Simulation summary

crystal	symmetry	functional	result
CsSnF3	R3m	at 0 K, r2SCAN	largest component of the clamped Pockels tensor 5.30 pm/V; largest n³r at constant strain 23.3 pm/V; constant-strain n³r normalised by the permittivity along the field for the most favourable direction 1.95 pm/V
GaAs	-	at 0 K, r2SCAN	largest component of the clamped Pockels tensor 2.69 pm/V; largest n³r at constant strain 107.3 pm/V; constant-strain n³r normalised by the permittivity along the field for the most favourable direction 7.87 pm/V
RbBrO3	R3m	at 0 K, r2SCAN	largest component of the clamped Pockels tensor 2.67 pm/V; clamped Pockels figure of merit n³r maximised over direction 10.2 pm/V; maximum clamped EO figure of merit n³r/ε_r (ε_r in the field direction) 1.88 pm/V
MgSnP2	I-42d	at 0 K, r2SCAN	largest component of the clamped Pockels tensor 3.27 pm/V; largest n³r at constant strain 76.3 pm/V; constant-strain n³r normalised by the permittivity along the field for the most favourable direction 7.18 pm/V